DFT results

According to r2SCAN, Mg5SSe2Te2 (Cm) has a heat of formation of -1.3 eV/atom.

At the PBEsol level, Ti_Nb (site 4 of 4) in N2NbTa (P3m1) (8.33% Ti doping) shows an electronic density of states near the Fermi level (within about 0.4 eV) of 0.220 states/eV per atom.